[DFT (r2SCAN)] Ag (Fm-3m), jump of one solute Rh atom into a neighboring Ag vacancy, 2.9 Å jump with fractional vector 0, 0.5, 0.5 (remark: not checked against measurements): forward hop barrier = 1.10 eV